Formula  Symmetry  System  Functional  Remark  Result
monoclinic zirconia  -  N–Ca defect pair (N<sub>O</sub>–Ca<sub>Zr</sub>)  DFT-r2SCAN  Ca_Zr–N_O(+5) may not be converged  metastable (+5/+4) CTL above the VBM -0.11 eV
rhombohedral perovskite lanthanum aluminate  -  vacancy–F defect pair (V<sub>Al</sub>–F<sub>O</sub>)  DFT-r2SCAN  a level of F_O–v_Al may be missing  metastable (−1/−2) CTL above the VBM 0.27 eV
monoclinic hafnium oxide  -  C–Ba defect pair (C<sub>O</sub>–Ba<sub>Hf</sub>)  DFT-HSE06  Ba_Hf–C_O(-1) is lower with its parts further apart  metastable (0/−1) CTL above the VBM 3.23 eV; metastable (0/−1) CTL below the CBM 2.49 eV
θ-alumina  #12  vacancy–Hf defect pair (V<sub>O</sub>–Hf<sub>Al</sub>)  DFT-HSE06  Hf_Al–v_O(+2) is lower with its parts further apart  metastable (+2/+1) CTL above the VBM 2.41 eV; metastable (+2/+1) CTL below the CBM 4.17 eV
β-gallium oxide  #12  oxygen divacancy (V<sub>O</sub>–V<sub>O</sub>)  DFT-r2SCAN  v_O–v_O(+4) is lower with its parts further apart  metastable (+4/+3) CTL above the VBM 1.45 eV
carbon  #227  As–As defect pair (As<sub>C</sub>–As<sub>C</sub>)  DFT-r2SCAN  As_C–As_C(0) is lower with its parts further apart; As_C–As_C(-1) is lower with its parts further apart  metastable (0/−1) CTL above the VBM 4.43 eV
alpha-quartz silica  -  C–Al defect pair (C<sub>O</sub>–Al<sub>Si</sub>)  DFT-HSE06  Al_Si–C_O(+3) may not be converged  metastable (+3/+2) CTL above the VBM 2.19 eV; metastable (+3/+2) CTL below the CBM 5.62 eV